First-principles data

(100) LiF surface, reaction Li* + F* + H(Me2amd)(g) → Li vacancy + Li(Me2amd)(g) + HF(g) (Me2amd = N,N'-dimethylacetamidinate) at a top Li atom (originally bonded to 5 F), 1.18 nm² surface cell by rev-vdW-DF2//r2SCAN+rVV10 (remark: r2SCAN+rVV10 missed its lab check on which materials etch) => overall reaction energy per atom removed 4.26 eV